Computed values

With strained cells' stresses (r²SCAN+rVV10), we obtain for Y3ScO6 (space group R-3) an AMSET input longitudinal modulus of 250 GPa. With strained cells' stresses (r²SCAN+rVV10), we obtain for wurtzite magnesium telluride an AMSET input longitudinal modulus of 56 GPa. Calculations on La(CN2)Br (space group P21/m) with strained cells' stresses (r²SCAN) yield an AMSET input longitudinal modulus of 129 GPa. With strained cells' stresses (r²SCAN), we obtain for copper magnesium tin sulfide (Cu2MgSnS4) (space group P-42m, #111) an AMSET input longitudinal modulus of 108 GPa. Calculations on Ga4SnSe7 (space group Pc, #7) with strained cells' stresses (r²SCAN+rVV10) yield an AMSET input longitudinal modulus of 56 GPa. With strained cells' stresses (r²SCAN), we obtain for BaAg2GeS4 (space group P3121) an AMSET input longitudinal modulus of 72 GPa. With strained cells' stresses (r²SCAN), we obtain for MgBeSn2P4 (space group I-4, #82) an AMSET input longitudinal modulus of 123 GPa. With strained cells' stresses (r²SCAN+rVV10), we obtain for lithium borocarbide (LiBC) (space group P6_3/mmc, #194) an AMSET input longitudinal modulus of 349 GPa. With strained cells' stresses (r²SCAN), we obtain for CaC2-type barium peroxide an AMSET input longitudinal modulus of 131 GPa. Calculations on BaIn2Sb4 (space group Pnma, #62) (temperature: 600, bands: hse06, carriers: holes, doping: 19) with strained cells' stresses (r²SCAN) yield an AMSET input longitudinal modulus of 61 GPa. Calculations on chalcopyrite-type zinc germanium phosphide with strained cells' stresses (r²SCAN) yield an AMSET input longitudinal modulus of 158 GPa. With strained cells' stresses (r²SCAN), we obtain for MgZn2Se3 (space group Cmc2_1, #36) (temperature: 900, bands: hse06, carriers: electrons, doping: 19) an AMSET input longitudinal modulus of 91 GPa.